compound	space group	case	functional	isotropic ¹⁷O hyperfine coupling a [MHz]	axial ¹⁷O hyperfine coupling b (A∥ = a + 2b) [MHz]	quadrupole coupling eQVzz/h of ¹⁷O [MHz]	net spin on the atom (in its Voronoi cell) [electrons]
HfSiO4	I41/amd	Ti on Hf's site, charge -2, spin 1, about Cs symmetry, nucleus: O with 1 Si at 1.60 Å, 1 Hf at 2.15 Å and 1 Ti at 2.19 Å, 2.19 Å from the atom with the most spin, mean of 2 alike	PBEsol on HSE06 geometries	3.46	0.35	-2.56	0.023